Computed values

Crystal; Space group; Case; Theory; Result
K2Pt8Zn; R-3m; -; DFT-r2SCAN; V/N 18 Å³ per atom
MoNiPd(012); Pmmn; spin-unpolarized; DFT-r2SCAN; work function Φ 4.6 eV
MgAl2CS2; P-3m1; -; r2SCAN+rVV10; net magnetization 0.0 Bohr magnetons per atom
Ir4Zn; I4/m; (101) surface; DFT-r2SCAN; surface formation energy 2.6 J m-2
Bi3AsTe3; P21/m; -; r2SCAN+rVV10; net magnetization 0.0 Bohr magnetons per atom
Zr2FeH5; P4/ncc; -; DFT-r2SCAN; net magnetization 0.0 Bohr magnetons per atom
NbCoSi; P-62m; -; DFT-r2SCAN; net magnetization 0.0 Bohr magnetons per atom
HfTi4C4N; R-3m; -; DFT-r2SCAN; formation enthalpy -1.2 eV atom⁻¹
Pt6SnBi; I4mm; -; DFT-r2SCAN; formation enthalpy -0.2 eV atom⁻¹
Li2ThGe2; I4/mmm; -; DFT-r2SCAN; V/N 19 Å³ per atom
LiSr8Cu3(AsO4)7(ClO4); P1; -; r2SCAN+U; V/N 16 Å³ per atom
Mg2SbN3; C2/c; -; DFT-r2SCAN; V/N 11 Å³ per atom